Simulation summary

Compound, Space group, Theory, Remark, Electron effective mass [m_e]
monoclinic Zn₂Ge₂PAs₃, C2, r²SCAN, -, 0.06
BeCdHg3Te5, P1, HSE06, -, 0.07
tetragonal ZrTiPt₂Si₂, P-4m2, LMBJ, -, 0.55
Ba2GeSe4, Ama2, PBEsol, -, 0.45
CaCl4, P-1, r²SCAN, doubtful, 1.46
Ca3In2As4, C2/m, r²SCAN, -, 0.32
hexagonal KBeSb, P6₃/mmc, EV93, -, 0.49
orthorhombic Zr₃P₂O₃, Cmcm, PBEsol, doubtful: the gap is so narrow that the bands may be inverted, 0.55
orthorhombic Li₂MgCl₂Br₂, Cmmm, HSE06, -, 0.34
monoclinic Cs₃RbAu₂Sb₂, Pm, EV93, -, 0.57
monoclinic Mg₂Sn₂P₃Sb, C2, PBEsol, -, 0.11
tetragonal ZrSi₃C₄, P-4m2, GLLB-SC, -, 0.40
LaSc2Ga2N5, R-3m, r²SCAN, -, 0.51
Sc2MnNbO7, Cm, PBEsol, doubtful, 5.82
cubic Rb₂PoCl₆, Fm-3m, r²SCAN+SOC, -, 1.46
MgInAlSe4, I-4, PBEsol, -, 0.19